DFT results

## clean ruthenium (0001) surface, ordered monolayer of the thiol C12H10S (R-SH → RS* + ½ H2, R = biphenyl-4-yl), 4.54 molecules per nm², 2 per cell
rev-vdW-DF2 results
remark: not checked against measurements
SAM formation energy per molecule vs the unfunctionalized surface and gas-phase precursor (negative if exothermic): -2.71 eV
SAM formation energy per area vs the unfunctionalized surface and gas-phase precursor (favorable when negative): -12.3 eV/nm²
bare-surface work function Φ0: 5.34 eV

## AlN [P63mc], ordered alloy with Si on 1 of 8 Al sites, wurtzite structure, neutral Al7SiN8 cell of symmetry P3m1, in shear on (10-10) along [-12-10], other stresses relaxed
DFT-r2SCAN results
true shear stress at a shear strain of 1.4%: 1.69 GPa
true shear stress at a shear strain of 3.5%: 4.19 GPa
true shear stress at a shear strain of 7%: 8.07 GPa
true shear stress at a shear strain of 10.5%: 11.5 GPa
true shear stress at a shear strain of 14%: 14.3 GPa
true shear stress at a shear strain of 17.5%: 16.6 GPa

## amorphous oxide with a metal composition of In:Ga:Zn = 3:2:1, In atom (bonded to 5 O; 3.28 Å from the defect) at interstitial H (charge -1; as H on metal; nearest metals In at 1.9 Å, In at 1.9 Å, Zn at 2.7 Å, In at 3.2 Å and In at 3.3 Å)
DFT-r2SCAN results
remark: such values missed their lab check, which had only other elements; a learned potential made the glass; usually not the lowest form at this charge
¹¹⁵In quadrupolar coupling constant C_Q: -100 MHz
quadrupolar asymmetry parameter ηQ: 0.57

## the aqueous cleavage of the Si-Si bond of SiH2(OH)-SiF3 (a cluster model of silicon) by HF2⁻, 3 further explicit waters, etchant at 1 mol/L, associative path
ωB97M-V/SMD//B3LYP-D4 results
remark: this method missed its lab check; in ωB97M-V/SMD it lies below a neighboring minimum, so is no barrier from that side
ΔG(isolated reactants → H-transfer TS4) at 25 °C: -18.3 kJ/mol

## monolayer MoSe2 on a polar monolayer of α-In2Se3-type In2S3, 2×2 on √3×√3 cells, rotated by 30°, the polar layer strained to fit, the polar layer's dipole towards MoSe2, which lies on its fourfold side
optB86b-vdW results
remark: not checked against measurements
valence band edge Ev relative to the vacuum above the top surface: -5.486 eV
conduction band minimum relative to the top vacuum level: -4.248 eV

## bare Si(100), with buckled dimers (p(2×2)) versus dried amorphous SiO2, with strained, exposed Si and 1.4 free OH per nm², initial uptake of PCl3 with no inhibitor, precursor at 10 Pa
transition-state theory on r2SCAN+rVV10 (no better than guessing on published processes) results
remark: this method missed its lab check on sticking probabilities; first steps on ideal surfaces, not a film's selectivity; one patch of a glass that a learned potential made; the limits are for a further step that takes 1 s or no time; the slab has a lower form; this approach missed its lab check on selectivity; uptake on bare Si may be too high
decadic logarithm of the uptake rate on bare Si normalized to that on dried SiO2 (lower limit, 400 °C): 4.2
decadic logarithm of the uptake rate on bare Si normalized to that on dried SiO2 (lower limit, 500 °C): 4.2
decadic logarithm of the uptake rate on bare Si normalized to that on dried SiO2 (lower limit, 600 °C): 4.2
upper bound on the base-10 logarithm of the ratio of the uptake rate on adsorbate-free silicon to that on dried SiO2 at 400 °C: 5.8
upper bound on the base-10 logarithm of the ratio of the uptake rate on adsorbate-free silicon to that on dried SiO2 at 500 °C: 7.3
upper bound on the base-10 logarithm of the ratio of the uptake rate on adsorbate-free silicon to that on dried SiO2 at 600 °C: 8.4

## AlEt3 adsorbed on hydroxylated anatase TiO2(001), with 4.7 terminal OH per nm², coverage 0.78 per nm², intact
r2SCAN+rVV10 results
remark: the real surface's reconstruction is left out
surface deformation energy: 0.27 eV
adsorbate preparation energy: 0.36 eV
interaction term of the adsorption energy, with adsorbate and surface in their deformed geometries: -2.11 eV
nonlocal dispersion contribution to the adsorption energy: -0.44 eV

## the gas-phase ion-pair formation e⁻ + ICN → CI⁻ + N⁺ + e⁻, parent molecule: cyanogen iodide
r2SCAN-D4//ωB97X-D3(BJ) results
remark: not checked against measurements
thermodynamic threshold (T = 0 K): 20.95 eV